Formula	Symmetry	Case	Theory	Arithmetic mean of the Voigt and Reuss shear moduli [GPa]	Hill-averaged Young's modulus [GPa]	Maximum zone-centre vibrational frequency of the computational cell [cm⁻¹]	νH	Polycrystalline longitudinal sound velocity [km s⁻¹]	Polycrystalline shear wave velocity [km s⁻¹]
Y4CdAuZn2	Pmm2, no. 25	(1+1) SL	MACE-MPA-0 (machine-learned potential)	30.10	77.51	146.1	0.287	3.827	2.090